- h-BN (P63/mmc), interstitial H, at the measured lattice, charge -1: DFT-r2SCAN Bader charge on a single B atom at 1.2 Å from the defect centre 2.14 e, average Bader charge of 4 N atoms 2.2 Å from the defect center -2.21 e, average Bader charge of 3 B atoms 2.5 Å from the defect center 2.22 e, average Bader charge of 6 B atoms 3.0 Å from the defect center 2.21 e, Bader charge on a single N atom at 3.2 Å from the defect centre -2.22 e